Simulation summary

r2SCAN+rVV10 on r2SCAN geometries run on SiC (space group P63mc, hexagonal), brittle cleavage parallel to the (0001) crystallographic plane, w-structure, fracture between planes separated by 1.90 Å, exposing Si on one side and C on the opposite side (remark: not checked against measurements; may depend on the slab's thickness) finished: relaxed work of separation (both faces together, in the 1×1 cell) = 7.53 J/m², rigid work of separation (both faces together, unrelaxed) = 8.03 J/m²
DFT (r2SCAN) run on monoclinic Ga2O3, pair made of a S-on-O substitution and interstitial Li, +1 charge state, on the oxygen site with 3 gallium neighbors between 1.84 and 1.94 Å finished: Bader charge of O (one atom 3.5 Å from the defect's centre) = -1.29 e, Bader charge of Ga (one atom 3.8 Å from the defect's centre) = 1.90 e, Bader charge of Ga (one atom 3.9 Å from the defect's centre) = 1.89 e, Bader charge of O (one atom 4.0 Å from the defect's centre) = -1.30 e, Bader charge of O (one atom 4.9 Å from the defect's centre) = -1.30 e
PBE0-D3(BJ)/SMD//B3LYP-D4 run on Si-H bond of Si(SiH3)2(OH)-H, a model cluster for silicon, oxidized by aqueous peroxyacetic acid in the presence of HF, stepwise oxidation mechanism, with 3 additional explicit waters, etchant as a preformed complex at 1 M (remark: this method missed its lab check; the change with temperature is unreliable) finished: log10 of the Eyring rate per bond in s⁻¹ (80 °C, 1 mol/L of preassociated etchant) = -1.8
DFT (r2SCAN) run on O vacancy near the interface of a HfO2 and SiO2 bilayer on Si(001), HfO2 outermost, 0.4 Å into amorphous SiO2 from interface 3 (second SiO2/HfO2 interface), site bonded to 2 Hf and 1 Si (remark: one site in one model; one charge is only metastable; not converged with the cell's size; the same calculation in HSE06 missed its lab check) finished: transition level above valence band of Si (+2/0) = -0.48 eV